Q: What does r2SCAN give for the (010) surface of URuB4 (space group Cmmm) (9.3 Å film)?
A: The density of states within about 0.2 eV of the Fermi level is 0.933 states/eV per atom.

Task: estimate the r2SCAN result for Co$_5$Cu$_2$ (space group Immm, orthorhombic).
Answer: density of states within about 0.2 eV of the Fermi level 0.725 states/eV per atom, spin polarisation near the Fermi level -64.81 % and largest spin moment on one atom 1.955 μB

Task: estimate the PBEsol+D3(BJ) result for Br$_4$I$_3$Cl (space group Imm2, orthorhombic).
Answer: hole mass (harmonic mean over directions) 1.314 m_e

Task: estimate the OFR2 result for a neutral nickel monovacancy (VNi) in LaNi$_2$Al$_3$ (space group P6/mmm, hexagonal) (54-atom cell, from the pure elements) (remark: doubtful: it includes the strain energy of another functional's geometry).
Answer: formation energy 1.29 eV